Simulation summary

GGA-PBEsol gives Ho3Ni6Ge2 in Im-3m, cubic (compare: mixture) (remark: 4f levels left out) a GGA-PBEsol atomic volume of 14.95 Å³ per atom and an E_form at the PBEsol level of -0.638 eV atom⁻¹.
GGA-PBEsol gives Ti2Fe4SnSi in P4/mmm (compare: mixture) a GGA-PBEsol atomic volume of 12.19 Å³ per atom, an E_form at the PBEsol level of -0.518 eV atom⁻¹ and a maximum atomic moment m_max at the PBEsol level of 0.00 Bohr magnetons.